Calculated properties

Q: What does GGA-PBEsol give for tetragonal VCrNi12In2 (I4/mmm, No. 139)?
A: The mean atomic volume is 11.5 A^3/atom.

Q: What does r²SCAN give for La3Cu4Sn4 (I-43m)?
A: The mean atomic volume is 23.4 A^3/atom.